Simulation summary

compound & symmetry & method & shear elastic modulus [GPa] & Young modulus [GPa] & Poisson ratio (ν) & volumetric mass density [g/cm^3] & B [GPa] & universal anisotropy factor A_U \\
\hline
AgPd2Mn & P4/mmm & DFT-r2SCAN & 44.5 & 120 & 0.35 & 10.1 & 137 & 1.9 \\